Computed values

At the r²SCAN on HSE06 geometries level, Ag on C's site in C [Fd-3m] (charge -2, spin 1/2, about Cs symmetry, nucleus: C with 3 C at 1.48 to 1.49 Å and 1 Ag at 1.91 Å, with the most spin) shows a N↑ − N↓ in the atom's Voronoi cell of 0.350 electrons.